Simulation summary

When LaPbO2Cl [#107] is calculated with DFT-r2SCAN, the hole mass (harmonic mean over directions) is 1.839 m_e. When Ba2SbH [#129] is calculated with DFT (LDA), the hole mass (harmonic mean over directions) is 0.236 m_e. When Be2Si2AsP3 [#5] is calculated with DFT (LDA), the hole mass (harmonic mean over directions) is 0.281 m_e and the energy of mixing from BeSiP2 and BeSiAs2 in the I-42d structure is 3.881 meV/atom. We ran vdW-DF3-opt2 on RbHg2InSe4 [#23] and found that its hole mass (harmonic mean over directions) is 1.328 m_e. We ran DFT-r2SCAN on Na2RbPS4 [#121] and found that its hole mass (harmonic mean over directions) is 1.647 m_e. We ran DFT (LDA) on PbZn3TeS3 [#6] and found that its hole mass (harmonic mean over directions) is 1.090 m_e. When NaLiTe [P4/nmm] is calculated with DFT (LDA), the hole mass (harmonic mean over directions) is 0.444 m_e, the shear modulus (Hill average) is 16.21 GPa, the Young's modulus (Hill average) is 40.74 GPa, the elastic constant C11 is 58.12 GPa and the elastic constant C12 is 8.31 GPa. We ran r²SCAN+D3(BJ) on Fr3YF6 [#87] (remark: doubtful) and found that its hole mass (harmonic mean over directions) is 4.299 m_e. When Al5P2As3 [#160] is calculated with DFT-PBEsol, the hole mass (harmonic mean over directions) is 0.289 m_e, the shear modulus (Hill average) is 41.91 GPa, the Young's modulus (Hill average) is 106.6 GPa, the elastic constant C11 is 141.8 GPa and the elastic constant C12 is 50.12 GPa. We ran DFT-PBEsol on LiSiNO [#160] (remark: doubtful) and found that its hole mass (harmonic mean over directions) is 1.756 m_e. We ran WC on MgGa2O4 [#63] (remark: doubtful) and found that its hole mass (harmonic mean over directions) is 1.549 m_e. We ran DFT-r2SCAN on Ba2Cu2HfSe5 [C2/m] (remark: doubtful: the gap is so narrow that the bands may be inverted) and found that its hole mass (harmonic mean over directions) is 0.467 m_e.